DFT results

Within vdW-DF3-opt2, AuCu3-type UAl3 is found to have a ΔHf of -0.13 eV per atom. In experiments on UAl3 (Pm-3m), the formation enthalpy is -27.3 kcal/mol (298 K).

monoclinic NaH3Se2O6 (space group P21/c) was studied in LAK, where its ΔHf equals -1.11 eV per atom. In the lab, it shows a formation enthalpy of -1316.6 kJ/mol (single crystal, 298.15 K, solution/reaction calorimetry).